With r2SCAN-D4/SMD//B3LYP-D4 with no outer waters, we obtain for the aqueous conversion of [In(SO3)(H2O)5]⁺ (pentagonal bipyramidal, singlet, ligand bound by 2 O) to [In(SO3)(H2O)4]⁺ (octahedral, singlet, ligand bound by 2 O) (balanced by liquid water; ligand, in any protonation state: sulfite) (remark: not checked against measurements) a ΔG⦵ at 25 °C of 5.0 kJ/mol.

With scalar-relativistic r2SCAN, we obtain for a single gas-phase pair of neutral Zr and In atoms (lowest electronic state identified) an energy separation of the two lowest-lying electronic configurations found at an internuclear distance of 0.3 Å of 0.58 eV, an energy separation of the two lowest-lying electronic configurations found at an internuclear distance of 0.35 Å of 0.72 eV, an energy separation of the two lowest-lying electronic configurations found at an internuclear distance of 0.4 Å of 0.36 eV, an energy separation of the two lowest-lying electronic configurations found at an internuclear distance of 0.45 Å of 0.57 eV, an energy separation of the two lowest-lying electronic configurations found at an internuclear distance of 0.6 Å of 0.14 eV and an energy separation of the two lowest-lying electronic configurations found at an internuclear distance of 0.7 Å of 0.49 eV.

With CCSD(T)//ωB97X-D3(BJ), we obtain for gaseous CHBr (name: bromomethylene) (remark: not checked against measurements) an anion VDE of 1.67 eV.

With optB88-vdW//rev-vdW-DF2, we obtain for CH₃NC(CH₃)(O)NCH₃(ads) on Ru(101̄5) (remark: the same calculation in rev-vdW-DF2 missed its lab check) a formation energy referenced to gas-phase CH₄, NH₃, H₂O and H₂ of 2.43 eV.

With rev-vdW-DF2, we obtain for CH₃N(CH)CH₃(ads) on W(110) a nearest-neighbour C_ads–W_surf distance of 2.14 Å, a nearest-neighbour H_ads–W_surf distance of 2.14 Å, a nearest-neighbour N_ads–W_surf distance of 2.23 Å, a r(C–H) within the adsorbate of 1.15 Å and a d_max(C-N) within the adsorbate of 1.48 Å.

Calculations on interstitial Os in diamond cubic Si (space group Fd-3m) (charge 0, spin 1, about Td symmetry, nucleus: Si with 4 Si at 2.35 to 2.39 Å and 1 Os at 2.71 Å, 2.71 Å from the atom with the most spin, mean of 6 alike) with r2SCAN on HSE06 geometries (remark: rough, as it's sensitive to the k-mesh; the isotropic part lacks core polarization) yield a ²⁹Si isotropic hyperfine coupling constant of 8.10 MHz and an anisotropic ²⁹Si hyperfine constant b (A∥ = a + 2b) of 0.66 MHz.

Calculations on the etch step *AlCl + HCl(g) → *AlCl-Cl + H (on 1 N) (HCl splitting its H-Cl bond; once the site has reacted with 1 HCl) on (101̄0) face of AlN with no preadsorbed species (0.93 nm² surface cell) with r2SCAN+rVV10 (remark: the saddle covers only a later part of the step; so low a frequency is only rough) yield a transition-state imaginary frequency ν‡ (lower limit) of 47 cm⁻¹.

With DD-RSH-CAM, we obtain for a lanthanum-on-hafnium substitution in triclinic ordered Hf₀.₅Zr₀.₅O₂ (space group P1̄) (atomically ordered alloy) a shortest La–O separation, defect charge +1 of 2.24 Å, a La dopant offset from the lattice site at q = +1 of 0.22 Å, a shortest La–O separation, defect charge -1 of 2.24 Å and a La dopant offset from the lattice site at q = -1 of 0.12 Å.